Simulation summary

(11-23)-oriented AgAsSe2 surface (R-3m)
functional: r2SCAN meta-GGA
surface energy γ: 0.16 J m⁻²

(105)-oriented Ta2W3 surface (I4/mmm)
functional: r2SCAN meta-GGA
surface energy γ: 3.21 J m⁻²

PrEuPd4 (F-43m), (210) surface
functional: r2SCAN meta-GGA
surface energy γ: 1.27 J m⁻²

Fe6Co (R-3m), (21-37) surface
functional: r2SCAN meta-GGA
surface energy γ: 2.70 J m⁻²

(112)-oriented barium tantalum oxynitride surface (P4/mmm)
functional: r2SCAN meta-GGA
surface energy γ: 1.25 J m⁻²

LaCu3O4 (Pm-3n), (110) surface
functional: r2SCAN meta-GGA
surface energy γ: 0.88 J m⁻²

HgGa2Te4 (I-42m), (105) surface
functional: r2SCAN+rVV10
remark: may be polar
surface energy γ: 0.45 J m⁻²

Sr2CuGeSi2 (Fmmm), (110) surface
functional: r2SCAN meta-GGA
surface energy γ: 0.98 J m⁻²

(-121)-oriented Hg7In32IrSe24 surface (P1)
functional: r2SCAN+rVV10
surface energy γ: 0.42 J m⁻²

(0001)-oriented GdPt2Zn3 surface (P6/mmm)
functional: r2SCAN meta-GGA
surface energy γ: 1.48 J m⁻²

(100)-oriented Fe5Co3 surface (Im-3m)
functional: RPBE
surface energy γ: 2.39 J m⁻²

(131)-oriented barium zincate surface (Cmcm)
functional: r2SCAN meta-GGA
surface energy γ: 0.79 J m⁻²

ZrRhSi (Pnma), (001) surface
functional: r2SCAN meta-GGA
surface energy γ: 2.32 J m⁻²

YNb2O5N (Pnma), (010) surface
functional: r2SCAN meta-GGA
surface energy γ: 1.10 J m⁻²

Mg2Rh3In (Cmmm), (010) surface
functional: r2SCAN meta-GGA
surface energy γ: 1.67 J m⁻²

YbCl2 (Pbca), (110) surface
functional: r2SCAN meta-GGA
surface energy γ: 0.51 J m⁻²